Nb2Se (#12)
functional: r2SCAN
number of electrons in occupied 4d states per Nb atom: 4.2
centre of gravity of the occupied Nb 4d states with respect to the Fermi energy: -2.32 eV
number of electrons in occupied 4p states per Se atom: 4.3
centre of gravity of the occupied Se 4p states with respect to the Fermi energy: -4.99 eV

lanthanum yttriate (LaYO3) (#11)
functional: r2SCAN
number of electrons in occupied 5d states per La atom: 1.1
mean energy of the filled lanthanum 5d states measured from the valence band edge: -1.80 eV
number of electrons in occupied 4f states per La atom: 0.2
mean energy of the filled lanthanum 4f states measured from the valence band edge: -0.90 eV
number of electrons in occupied 4d states per Y atom: 1.2
mean energy of the filled yttrium 4d states measured from the valence band edge: -1.81 eV

Hf3Au5 (P4/mmm)
functional: r2SCAN
intraband plasma frequency: 2.77 eV
root-mean-square Fermi velocity: 3.51 ×10⁵ m/s
ρ0λ product: 24.4 ×10⁻¹⁶ Ω m²
minimum plasma frequency: 1.72 eV
maximum Drude plasma frequency: 3.17 eV
best-axis ρλ: 19.2 ×10⁻¹⁶ Ω m²

Cr2NiPt6 (#69)
functional: r2SCAN
largest on-site spin moment (sphere-integrated): 2.77 Bohr magnetons

K2CaHgF6 (#14)
functional: r2SCAN
formation energy from the elements: -2.94 eV/atom

K3Bi2NpTe6 (#12)
functional: r²SCAN+rVV10
abs(m_spin) on Np (SOC): 3.71 Bohr magnetons

CaRh6SiSb3 (#187)
functional: r2SCAN
number of electrons in occupied 5p states per Sb atom: 3.4
centre of gravity of the occupied Sb 5p states with respect to the Fermi energy: -4.37 eV

ScMn5Al7 (Imm2)
functional: r2SCAN
shear modulus μ: 71.6 GPa
Young's modulus: 169 GPa
lateral contraction ratio ν: 0.18
ρ_calc: 4.30 g/cm^3
B: 88.5 GPa
universal elastic anisotropy (AU): 0.21

Cd4TeSe3 (#215)
functional: r²SCAN+rVV10
main component Vzz of the EFG tensor at Cd: 0.47 ×10²¹ V/m²
cadmium electric field gradient (EFG) asymmetry parameter: 0.00
main component Vzz of the EFG tensor at Te: 0.00 ×10²¹ V/m²
main component Vzz of the EFG tensor at Se: 4.71 ×10²¹ V/m²
selenium electric field gradient (EFG) asymmetry parameter: 0.00

Sc2HfPd3Ge3 (#38)
functional: r2SCAN
formation energy from the elements: -0.92 eV/atom

Zr4C2BiAs (#187)
functional: r2SCAN
main component Vzz of the EFG tensor at C: 0.16 ×10²¹ V/m²
carbon electric field gradient (EFG) asymmetry parameter: 0.00
main component Vzz of the EFG tensor at Bi: -61.1 ×10²¹ V/m²
bismuth electric field gradient (EFG) asymmetry parameter: 0.00
magnitude of CQ(Bi): 623 MHz
highest Bi NQR frequency: 104 MHz

titanous fluoride (TiF3) (#65)
functional: r²SCAN+U
average Bader volume of Ti: 8.0 Å^3
average Bader volume of F: 15.9 Å^3